TASK on r²SCAN geometries predicts that the F-43m InSb host with germanium incorporated at 3.12% of the indium lattice positions (4.5×10²⁰ cm⁻³) (periodic doping, neutral charge state, lattice vectors held at pristine r2SCAN+rVV10 values, SOC off) (remark: the same calculation in HSE06 missed its lab check) has an absorption-edge blueshift of the pristine host in the rigid-band approximation (RBA) at equivalent electron doping of 1.089 eV, a rigid-band conductivity effective mass of the pure host at the same free-electron density of 0.192 m_0 and a ħω_p (unscreened, undoped host in the RBA, equal electron density) of 1.80 eV.
r²SCAN gives InN (P63mc) with Sn on 6.25% of the In sites (2.0×10²¹ cm⁻³) (periodic array of neutral dopants, at the undoped r2SCAN lattice, no spin-orbit coupling) (remark: the same calculation in HSE06 missed its lab check) an absorption-edge blueshift of the pristine host in the rigid-band approximation (RBA) at equivalent electron doping of 2.332 eV, a rigid-band conductivity effective mass of the pure host at the same free-electron density of 0.576 m_0 and a ħω_p (unscreened, undoped host in the RBA, equal electron density) of 2.19 eV.
TASK on r²SCAN geometries predicts that the F-43m ZnSe host with iodine incorporated at 3.12% of the selenium lattice positions (6.9×10²⁰ cm⁻³) (periodically repeated neutral dopants, lattice constants fixed at the undoped r2SCAN values, no SOC) (remark: the same calculation in HSE06 missed its lab check; the sampled k-points may miss some valleys) has an absorption-edge upshift ΔE (undoped host + jellium, same electron concentration n) of 1.122 eV, an optical effective mass for the same electron doping modelled by a uniform neutralising background instead of dopants of 0.409 m_0 and a bare free-carrier plasmon energy of the impurity-free host with the same number of added electrons in jellium of 1.52 eV.
LAK on r²SCAN geometries predicts that R3m InGaZnO4 with B substituted for 6.25% of the Zn atoms (7.7×10²⁰ cm⁻³) (crystalline, Ga and Zn in distinct layers, ordered neutral dopants, lattice constants fixed at pristine r2SCAN values, dopant site symmetry m, SOC neglected) (remark: the same calculation in HSE06 missed its lab check; another form is close in energy, and other methods may prefer it) has an absorption-edge blueshift of the pristine host in the rigid-band approximation (RBA) at equivalent electron doping of 0.979 eV, a rigid-band conductivity effective mass of the pure host at the same free-electron density of 0.394 m_0 and a ħω_p (unscreened, undoped host in the RBA, equal electron density) of 1.64 eV.
LAK on r²SCAN geometries gives Li-doped ZnSe (F-43m, 6.25% of Zn sites substituted, 1.4×10²¹ cm⁻³) (periodically repeated neutral dopants, lattice constants fixed at the undoped r2SCAN values, no SOC) (remark: the same calculation in HSE06 missed its lab check) an absorption-edge blueshift of the pristine host in the rigid-band approximation (RBA) at equivalent hole doping of 0.414 eV, a Drude effective mass for an equal density of holes in the rigid bands of the undoped host of 0.741 m_0 and an unscreened free-carrier plasma energy from rigid emptying of the undoped host's valence bands to the same hole concentration of 1.60 eV.
LAK on r²SCAN geometries gives ZnTe (F-43m) with N on 6.25% of the Te sites (1.1×10²¹ cm⁻³) (periodic array of neutral dopants, at the undoped r2SCAN+rVV10 lattice, no spin-orbit coupling) (remark: the same calculation in HSE06 missed its lab check) an absorption-edge blueshift of the pristine host in the rigid-band approximation (RBA) at equivalent hole doping of 0.454 eV, a Drude effective mass for an equal density of holes in the rigid bands of the undoped host of 0.548 m_0 and an unscreened free-carrier plasma energy from rigid emptying of the undoped host's valence bands to the same hole concentration of 1.67 eV.
LAK on r²SCAN geometries gives the F-43m InSb host with zinc incorporated at 6.25% of the indium lattice positions (9.0×10²⁰ cm⁻³) (periodic doping, neutral charge state, lattice vectors held at pristine r2SCAN+rVV10 values, SOC off) (remark: the same calculation in HSE06 missed its lab check) an absorption-edge blueshift of the pristine host in the rigid-band approximation (RBA) at equivalent hole doping of 0.600 eV, a Drude effective mass for an equal density of holes in the rigid bands of the undoped host of 0.405 m_0 and an unscreened free-carrier plasma energy from rigid emptying of the undoped host's valence bands to the same hole concentration of 1.75 eV.
TASK on r²SCAN+rVV10 geometries predicts that γ-InSe (R3m) with Br on 3.12% of the Se sites (5.3×10²⁰ cm⁻³) (bulk layered crystal, periodic array of neutral dopants, site beside 3 In (in its layer's upper half, along z), at the undoped r2SCAN+rVV10 lattice, site symmetry 3m, no spin-orbit coupling) (remark: the same calculation in HSE06 missed its lab check; another form is close in energy, and other methods may prefer it; the sampled k-points may miss some valleys) has an absorption-edge upshift ΔE (undoped host + jellium, same electron concentration n) of 0.813 eV, an optical effective mass for the same electron doping modelled by a uniform neutralising background instead of dopants of 0.392 m_0 and a bare free-carrier plasmon energy of the impurity-free host with the same number of added electrons in jellium of 1.37 eV.